| Compound | Case | Functional | Remark | Result |
|---|---|---|---|---|
| W monomer on Cu(100) with a quarter of the first-layer atoms replaced by Pt | - | r²SCAN+rVV10 | a lower site may have been missed; functionals disagree on its spin; the added element's arrangement is assumed | distance to the closest Cu atom at the transition state for the easiest surface hop 2.33 angstrom; elevation above the unadsorbed surface's outermost atom at the activated state of the easiest hop 1.44 angstrom; Bader partial charge at the lowest-barrier hop's transition state 0.66 e; abs(μ_spin) on the adatom (Hirshfeld, easiest-hop saddle) 2.38 μ_B |
| amorphous InGaZnO4 of low density (5.24 g/cm³) | O vacancy with one H 4.1 Å away (charge 0; as H on metal; the missing O was bonded to 2 In and 1 Zn; the metals nearest to the vacant site are In at 1.8 Å, In at 1.9 Å, Zn at 2.2 Å, Zn at 2.5 Å and In at 3.5 Å) | HSE06 on r²SCAN geometries | not checked against measurements; a learned potential made the glass; this form is never the stable one in HSE06 | rms width of the whole ESR spectrum from In, Ga and H hyperfine coupling 297.2 mT; rms width of the whole ESR spectrum from In, Ga and H hyperfine coupling with the dominant nucleus omitted 65.4 mT; participation ratio (PR) of the spin density as a fraction of a roughly 170-atom cell 0.047 |
| a single Au adatom at a close-packed step of Ir(100) | - | DFT (PBEsol) | - | E(step foot) − E(terrace) -0.192 eV |
| amorphous In-Ga-O with In:Ga = 2:1 | O atom (bonded to 2 In and 1 Ga at 1.84 to 2.08 Å), defect-free quenched configuration #6 | HSE06 on r²SCAN geometries | such values missed their lab check; a learned potential made the glass | ¹⁷O quadrupolar coupling constant C_Q 5.45 MHz |
| the gas-phase ligand exchange MoHCp(CO)3 + Al(CH3)3 → Mo(CH3)Cp(CO)3 + AlH(CH3)2 | - | ωB97M-V//ωB97X-D3(BJ) | not checked against measurements | activation enthalpy at 298 K relative to the separated reactants on the singlet surface 167.7 kJ mol⁻¹ |
| P-doped β-Ga₂O₃ (C2/m, 1.67% of Ga sites substituted, 6.3×10²⁰ cm⁻³) | neutral dopant in a periodic supercell, site coordinated by 4 O, undoped r2SCAN lattice parameters, Cs site symmetry, without SOC | LAK on r²SCAN geometries | not checked against measurements | ΔEV on doping (host-core aligned) -0.022 eV; unfolded spectral weight of the valence band maximum 94 %; P character of the VBM 0.0 %; ΔE_CBM (doped minus undoped, host cores aligned) -0.070 eV; fraction of spectral weight preserved at the conduction band edge 99 %; P-projected weight of the conduction-band edge 0.5 % |
| 4H-CSi | Cl–B defect pair (Cl_C–B_C), 4H polytype, charge -1, spin 1/2, on the hexagonal site of C and the quasi-cubic site of C, about C1 symmetry, nucleus: C with 4 Si at 1.84 to 1.90 Å, 1.84 Å from the atom with the most spin | r²SCAN on HSE06 geometries | - | atomic spin population (Voronoi partitioning) 0.033 electrons |
| Si(100)-(2×1), with one Cl on each dimer atom | etch step (*Si)2(*SiCl)GeCl + Cl(g) → (*Si)(*SiCl)GeCl2 + *Si• (Cl• breaking the Ge-Si back bond, from the Ge side; Ge in place of the reacting Si atom), 1.18 nm² cell | HSE06-D3(BJ)//r²SCAN+rVV10 | not checked against measurements; without the halogen atom's spin-orbit coupling | initial-state adsorption energy E_ads (negative values indicate binding) -0.24 eV; ΔE_rxn (separated reactants → product) -1.09 eV |